Computed values

[DFT-HSE06] Bi₁₅ScZr₁₆O₅₆ [R-3m, no. 166]: calculated band gap with spin-orbit coupling = 3.34 eV
[B3LYP] SnSi₁₅S₃₂ [I-4, no. 82]: calculated band gap with spin-orbit coupling = 4.08 eV, density = 2.22 g/cm³, energy above competing phases = 67 meV/atom
[r2SCANh] MgCd₁₁Zn₄S₁₆ [I-42m, no. 121]: calculated band gap with spin-orbit coupling = 2.45 eV, density = 4.48 g/cm³, energy above competing phases = 16 meV/atom
[DFT-HSE06] In₁₇GaMo₃O₃₆ [P1, no. 1]: calculated band gap with spin-orbit coupling = 3.68 eV, density = 6.91 g/cm³, energy above competing phases = 45 meV/atom
[r2SCANh] Mg15CdC8 [F-43m]: calculated band gap with spin-orbit coupling = 1.67 eV, density = 2.96 g/cm³, energy above competing phases = 227 meV/atom
[r2SCANh] LiCu₈Al₂₇As₁₈Se₁₈ [P-4m2, no. 115]: calculated band gap with spin-orbit coupling = 1.99 eV, density = 4.16 g/cm³, energy above competing phases = 12 meV/atom
[DFT-HSE06] Gd₃BiTa₁₂O₃₆ [Cm, no. 8]: calculated band gap with spin-orbit coupling = 4.42 eV
[DFT-HSE06] PbHf₂₄Si₇O₆₄ [P-42m, no. 111]: calculated band gap with spin-orbit coupling = 4.81 eV